At the r2SCAN+rVV10 level, Y₅Sb₄Se (Immm) shows a resistivity times mean free path along worst axis of 40.1 ×10⁻¹⁶ Ω m².